Mg2YPd(001) surface (Cmcm, orthorhombic), 16.5-Å-thick slab / mBEEF (remark: doubtful: it includes the strain energy of another functional's geometry) / surface energy: 1.01 J m⁻²
strontium sulfite(010) surface (P2_1/m, monoclinic), 10.5-Å-thick slab / r2SCAN / surface energy: 0.65 J m⁻²
Nb3WMo2(010) surface (Cm, monoclinic), 6.4-Å-thick slab / PET-OMat-S (machine-learned potential) / surface energy: 2.93 J m⁻²
SnSe3(010) surface (P2_1/m, monoclinic), 8.2-Å-thick slab / HSE06 (remark: doubtful: it includes the strain energy of another functional's geometry) / surface energy: 0.13 J m⁻²
CaTaIr (P4/nmm), (101) surface, 3.7 Å film / optPBE-vdW (remark: doubtful: it includes the strain energy of another functional's geometry) / surface energy: 1.57 J m⁻²
SrCd2Ge2(100) surface (I4/mmm, tetragonal), 4.5-Å-thick slab / r2SCAN / surface energy: 0.72 J m⁻²
EuPdGe3(100) surface (I4mm, tetragonal), 8.9-Å-thick slab / HISS (remark: doubtful: it includes the strain energy of another functional's geometry) / surface energy: 0.79 J m⁻²
BaHfAs2(11-20) surface (R-3m, rhombohedral), 8.0-Å-thick slab / mBEEF (remark: doubtful: it includes the strain energy of another functional's geometry) / surface energy: 0.63 J m⁻²